| Compound | Symmetry | System | Method | Remark | Result |
|---|---|---|---|---|---|
| FePt2Pd2Ni3 | P2/m | - | HISS | - | calculated band gap 0.00 eV |
| DyNi2Ge2 | I4/mmm | - | HSE06 | - | net magnetic moment 1.04 μB per atom |
| La8Ge5Sb | I-4 | neutral La vacancy (9-fold site), 28-atom cell | PBEsol | doubtful | density of states within about 0.4 eV of the Fermi level 0.655 states/eV per atom |
| SrRhGa6 | P4/mmm | neutral missing gallium atom (5-fold site), 32-atom supercell | r2SCAN | - | density of states within about 0.4 eV of the Fermi level 0.373 states/eV per atom |